Calculated properties

Within HSE, P_In defect near the interface between Al$_{2}$O$_{3}$ and In-terminated InP(001) (InP side of interface 1 (upper cation-terminated (001) face, against Al$_{2}$O$_{3}$), 3.0 Å deep, coordinated by 4 P) (remark: one site in one model; a metastable level; includes a wider rearrangement of the stack; not converged with the cell's size; this method missed its lab check; includes rebonding) is found to have a vertical level above valence band of InP (charge +1 to 0) of 1.24 eV, a relaxation energy after the vertical transition (charge +1 to 0) of 1.07 eV and a mass-weighted displacement ΔQ between the charge states (+1/0) of 27.0 amu^½ Å.
the oxygen vacancy near the interface between HfO$_{2}$ and In-terminated InP(001) (0.3 Å into the amorphous HfO2 from interface 1, the upper cation-terminated (001) face of InP against HfO2, at a site bonded to 1 Hf + 2 In) was studied in HSE (remark: one site in one model; a metastable level; includes a wider rearrangement of the stack; this method missed its lab check; includes rebonding), where its vertical level above valence band of InP (charge +1 to 0) equals 1.95 eV, its relaxation energy after the vertical transition (charge +1 to 0) equals 1.10 eV, its vertical level above valence band of InP (charge 0 to +1) equals 0.63 eV, its relaxation energy after the vertical transition (charge 0 to +1) equals 0.22 eV and its mass-weighted displacement ΔQ between the charge states (+1/0) equals 13.1 amu^½ Å.